| formula | symmetry | case | functional | remark | result | experimental value |
|---|---|---|---|---|---|---|
| Ta$_2$NbSiC$_4$(11-20) surface | #156 | film 4.9 angstroms in thickness | PBEsol | - | density of states within about 0.2 eV of the Fermi level 0.223 states/eV per atom | - |
| Ca$_3$YZr$_2$N$_6$(010) surface | #12 | film 5.0 angstroms in thickness | PBEsol | - | surface energy 2.4 J/m2 | - |
| TiMo$_3$N$_4$ | #194 | - | LDA | doubtful: it includes the strain energy of another functional's geometry | energy of formation -1.3 eV/atom | - |
| CrMn$_2$Ga(110) surface | #123 | film 4.0 angstroms in thickness | HSE06 | - | net moment 3.4 μB/atom | - |
| ZnN$_6$ | #5 | Bi$_{Zn}$ center, sublattice concentration 1/6 | HSE06 | - | substitution energy 2.8 eV | - |
| CuAuSn | #216 | Au$_{Cu}^{0}$ center, 24-atom cell, chemical potentials of the pure elements | PBEsol | - | defect formation energy 0.0 eV | - |
| TlCl | Fm-3m | (110) surface, 11.2 Å film | LDA | doubtful: it includes the strain energy of another functional's geometry | surface energy 0.3 J/m2 | - |
| Mg$_2$Cd$_2$Te$_3$Se | #5 | - | HSE06 | - | density 4.671 g/cm³; mean distance to the nearest neighbour 2.693 Å; lattice constant a 14.30 Å; lattice constant b 6.391 Å; lattice constant c 6.393 Å; β of the conventional cell 116.5 ° | - |
| ditantalum silicide | #140 | In$_{Si}$ center, sublattice concentration 1/8 | r2SCAN+SOC | - | density of states within about 0.4 eV of the Fermi level 0.506 states/eV per atom | - |
| CdHg$_2$Te$_3$ | #119 | Ag$_{Hg}$ center, sublattice concentration 1/10 | r2SCAN | - | lattice constant a 4.633 Å; lattice constant c 19.58 Å; mean distance from the doped site to its 4 nearest neighbours 2.768 Å; change in volume per atom -1.197 % | - |
| IrPt$_8$(110) surface | #139 | film 11.7 angstroms in thickness | HISS | - | theoretical band gap 0.0 eV | - |
| HgZn$_2$SSe$_2$ | #8 | Sb$_{Se}$ center (next to 2 Hg and 2 Zn), sublattice concentration 1/12 | r2SCAN | - | lattice constant a 13.57 Å; lattice constant b 3.980 Å; lattice constant c 5.846 Å; mean distance from the doped site to its 4 nearest neighbours 2.643 Å; change in volume per atom 1.020 % | - |
| Ba$_5$P$_4$(001) surface | #64 | film 16.7 angstroms in thickness | HSE06 | - | ionization energy 2.3 eV | - |
| WSeTe | #12 | - | rev-vdW-DF2 | - | density of states within about 0.2 eV of the Fermi level 0.253 states/eV per atom | - |
| IrBiO$_4$ | #2 | - | optPBE-vdW | - | density of states within about 0.4 eV of the Fermi level 0.565 states/eV per atom | - |
| KScSe$_2$ | - | (11-20)-oriented film, approximately 14 Å thick, indexed in the unit cell of the ordered structure | r2SCAN | - | theoretical smallest direct gap 1.764 eV | - |
| PdCu$_4$ | #12 | V$_{Pd}^{0}$ center, supercell size: 30 atoms | optPBE-vdW | - | density of states within about 0.4 eV of the Fermi level 0.314 states/eV per atom | - |
| KZnAsO4 | C2 | - | PBEsol | - | volume 17 Å³/atom | - |
| Ga$_2$AsSb(100) surface | #31 | film 6.2 angstroms in thickness | HISS | - | theoretical smallest direct gap 0.851 eV | bulk GaAs0.5Sb0.5 (alloy, F-43m): band gap 0.81 eV |
| CdZn3Te4 | P-4m2 | neutral H interstitial, 32-atom cell | HSE06 | doubtful: a missing or small moment may come from starting with too little spin, or none | theoretical widest gap near the Fermi level 1.239 eV; theoretical gap between filled and empty levels 0.000 eV | - |
| copper thiophosphate | #31 | Sb$_{P}$ center, sublattice concentration 1/8 | r2SCAN+rVV10 | - | theoretical widest gap near the Fermi level 0.848 eV; theoretical gap between filled and empty levels 0.848 eV | - |
| TiPt$_2$(010) surface | #71 | film 9.4 angstroms in thickness | HSE06 | - | theoretical band gap 0.0 eV | - |
| Hf$_4$ZnInC$_2$ | #187 | Zn$_{Hf}^{0}$ center (site 1 of 2), supercell size: 32 atoms | PBEsol | - | density of states within about 0.4 eV of the Fermi level 0.513 states/eV per atom | - |
| Sc$_2$Zr$_3$C$_4$ | #12 | Ta$_{Zr}$ center (6-fold site), sublattice concentration 1/9 | r2SCAN | - | density of states within about 0.4 eV of the Fermi level 0.322 states/eV per atom | - |